Simulation summary

ScAl₂N₃ in I4̄m2, under 5 GPa by PET-OMAD-S (machine-learned potential) → min. optical phonon freq. at Γ (imag. as negative) 208.1 1/cm, directionally averaged lattice thermal conductivity κL at 300 K 107.2 W/(m·K), κ_lat ⊥ c at 300 K 132.6 W/(m·K), orientation-averaged phonon thermal conductivity at 300 K for isotopically pure material 107.3 W/(m·K)
TaV₂SiC₄ in P3m1, under 4.5 GPa by GGA-PBEsol → min. optical phonon freq. at Γ (imag. as negative) 81.21 1/cm
RbLiCdS₂ in P3m1 by PET-MAD-S 1.6 (machine-learned potential) → min. optical phonon freq. at Γ (imag. as negative) 65.36 1/cm
GaSb₆P₂As₅ in R3m by PET-OMat-S (machine-learned potential) → min. optical phonon freq. at Γ (imag. as negative) 25.13 1/cm